First-principles data

Compound & Symmetry & System & Functional & Remark & Result \\
\hline
ordered SrMnSn$_{0.25}$Ge$_{0.75}$ & I4mm, #107 & - & r2SCAN & not the ground state & mean density of states in a window of roughly ±0.4 eV centred on E$_F$ 0.407 states/eV per atom; spin polarization around the Fermi energy -15.90 %; max. atomic spin moment m$_s$ 4.260 Bohr magnetons \\
PdCd$_2$Au & Fmmm, #69 & - & PBEsol & - & mean density of states in a window of roughly ±0.4 eV centred on E$_F$ 0.346 states/eV per atom; max. Γ phonon freq. (computed cell) 173.5 1/cm \\
Mg5CdPt4Au2 & I4/mmm & - & HSE06 & - & mean density of states in a window of roughly ±0.4 eV centred on E$_F$ 0.214 states/eV per atom \\
Sr2Ca2Ru4SiGe3 & I4mm & +2.4% biaxial strain in the (001) plane & LDA & - & mean density of states in a window of roughly ±0.4 eV centred on E$_F$ 0.416 states/eV per atom \\
NbSi$_5$Mo$_2$Ru$_4$ & I4/mmm, #139 & - & HSE06 & - & mean density of states in a window of roughly ±0.4 eV centred on E$_F$ 0.369 states/eV per atom \\
La3Zn2Al & P4/mmm & - & HSE06 & - & mean density of states in a window of roughly ±0.4 eV centred on E$_F$ 0.749 states/eV per atom; max. Γ phonon freq. (computed cell) 223.5 1/cm \\
CrRh$_2$Sn & I4/mmm, #139 & - & LDA & - & mean density of states in a window of roughly ±0.4 eV centred on E$_F$ 0.691 states/eV per atom; max. atomic spin moment m$_s$ 2.622 Bohr magnetons \\
Co5NiAl2 & I4/mmm & - & r2SCAN & - & mean density of states in a window of roughly ±0.4 eV centred on E$_F$ 0.636 states/eV per atom; spin polarization around the Fermi energy -56.54 %; max. Γ phonon freq. (computed cell) 376.5 1/cm; max. atomic spin moment m$_s$ 1.620 Bohr magnetons \\
SnZr3SeTe7 & Pm & - & r2SCAN & - & mean density of states in a window of roughly ±0.4 eV centred on E$_F$ 0.254 states/eV per atom \\
Sc$_5$TiW$_2$Zn$_4$ & I4mm, #107 & - & HSE06 & - & mean density of states in a window of roughly ±0.4 eV centred on E$_F$ 0.792 states/eV per atom \\
CrNiSe$_2$ & P$\bar{3}$1m, #162 & - & N12 & not the ground state & mean density of states in a window of roughly ±0.4 eV centred on E$_F$ 0.758 states/eV per atom; spin polarization around the Fermi energy -2.94 %; max. atomic spin moment m$_s$ 2.529 Bohr magnetons \\
Sn3Ge5 & P-43m & - & SOGGA & - & mean density of states in a window of roughly ±0.4 eV centred on E$_F$ 0.078 states/eV per atom; mixing energy relative to Ge and Sn in the Fd$\bar{3}$m structure 41.81 meV atom⁻¹ \\
AgInSn & Pmc2$_1$, #26 & - & PBEsol & - & mean density of states in a window of roughly ±0.4 eV centred on E$_F$ 0.388 states/eV per atom; G$_{VRH}$ 19.42 GPa; aggregate Young's modulus Y (VRH) 53.07 GPa; direction-averaged Drude plasma frequency 6.214 eV; direction-averaged ρλ 12.83 10⁻¹⁶ Ω m²; Poisson's ratio ν$_H$ in the Hill approximation 0.366 \\
RuRh$_2$In$_2$Ga & I4/mmm, #139 & - & LDA & - & mean density of states in a window of roughly ±0.4 eV centred on E$_F$ 0.418 states/eV per atom \\
Rh$_3$Pd$_3$Zn$_3$InGa$_2$ & Cmm2, #35 & - & PBEsol & - & mean density of states in a window of roughly ±0.4 eV centred on E$_F$ 0.345 states/eV per atom \\
Zr4Pd4LiAg3 & Imm2 & - & r2SCAN+SOC & - & mean density of states in a window of roughly ±0.4 eV centred on E$_F$ 0.451 states/eV per atom \\
Lu2HfC2 & Immm & - & HSE06 & - & mean density of states in a window of roughly ±0.4 eV centred on E$_F$ 0.238 states/eV per atom; max. Γ phonon freq. (computed cell) 623.7 1/cm \\
Ag$_3$Cu$_2$ & C2/m, #12 & - & r2SCAN & - & mean density of states in a window of roughly ±0.4 eV centred on E$_F$ 0.266 states/eV per atom; max. Γ phonon freq. (computed cell) 181.6 1/cm \\
PtPd$_3$Mn$_4$ & I4/mmm, #139 & - & PBEsol & - & mean density of states in a window of roughly ±0.4 eV centred on E$_F$ 0.542 states/eV per atom; max. atomic spin moment m$_s$ 3.660 Bohr magnetons \\
Al$_2$B$_5$N$_6$P & R3m, #160 & (0001) biaxial strain, ε = -1.5% & PBEsol & - & mean density of states in a window of roughly ±0.4 eV centred on E$_F$ 0.054 states/eV per atom; strain energy 6.743 meV atom⁻¹; mean biaxial stress (tension positive) -9.403 GPa \\
copper germanium sulfide & P31m, #157 & - & r2SCAN & - & mean density of states in a window of roughly ±0.4 eV centred on E$_F$ 0.367 states/eV per atom; relative energy vs. the Cmc21 polymorph 97.82 meV atom⁻¹ \\
Sc$_2$LiGa & I4/mmm, #139 & - & r2SCAN+rVV10 & - & mean density of states in a window of roughly ±0.4 eV centred on E$_F$ 0.744 states/eV per atom \\
Ti$_6$HfNb$_2$In$_3$ & Cmmm, #65 & (001) plane strained biaxially by +2.4%, remaining dimensions unchanged & HSE06 & - & mean density of states in a window of roughly ±0.4 eV centred on E$_F$ 0.759 states/eV per atom; strain energy 17.49 meV atom⁻¹; mean biaxial stress (tension positive) 5.864 GPa \\
Y2MnRu3Si4 & C222 & - & r2SCAN & - & mean density of states in a window of roughly ±0.4 eV centred on E$_F$ 0.491 states/eV per atom; spin polarization around the Fermi energy -9.09 %; max. Γ phonon freq. (computed cell) 407.6 1/cm; max. atomic spin moment m$_s$ 3.079 Bohr magnetons; mixing energy relative to YMn$_2$Si$_2$ and YRu$_2$Si$_2$ in the I4/mmm structure 8.798 meV atom⁻¹ \\